bare Cr2O3(01-12), reaction Cr(hfac)3* + 3 H* (on O) → Cr vacancy holding 3 H + Cr(hfac)3(g) at a top Cr atom (originally bonded to 5 O), 1.32 nm² cell; HSE06-D3(BJ)//r2SCAN+rVV10 (remark: not checked against measurements; a state may be metastable; crowded by its periodic images); desorption energy of the etch product 4.17 eV
β-ZrF4(100) slab with one ZrF4 unit added, reaction Zr(C2H5)2* + 2 F* → ZrF2(C2H5)2(g) at the added Zr atom (originally bonded to 6 F), 1.54 nm² slab cell; r2SCAN+rVV10 (remark: not checked against measurements); desorption energy of the etch product 2.62 eV
ZnF2(110) facet, reaction Zn(NH3)* + 2 F* → Zn vacancy + ZnF2(NH3)(g) at a top Zn atom (originally bonded to 5 F), 1.65 nm² slab cell; r2SCAN+rVV10 (remark: not checked against measurements); desorption energy of the etch product 4.69 eV
fluorinated m-HfO2(-111) with 18.3 F/nm², reaction Hf(NH3)* + 4 F* → Hf vacancy + HfF4(NH3)(g) at a top Hf atom (originally bonded to already come out onto the surface, 6.3 Å from its site, and has 6 F), reconstructed surface, 1.31 nm² cell; ωB97M-V//r2SCAN+rVV10 (remark: not checked against measurements; the surface has many rebuilt forms, and lower ones may exist; the surface is metastable, as it has a lower form); desorption energy of the etch product 3.43 eV